Simulation summary

Within HSE06 on r²SCAN+rVV10 geometries, ZrO₂ in the polar orthorhombic Pca2_1 phase (lattice-matched to the polar phase's (011) plane under -1% biaxial strain, in its own preferred orientation by energy) (remark: not checked against measurements) is found to have a highest filled level relative to the polar Pca21 film's (aligned at the anions) of 0.00 eV and a lowest empty level relative to the polar Pca21 film's (aligned at the anions) of 0.00 eV.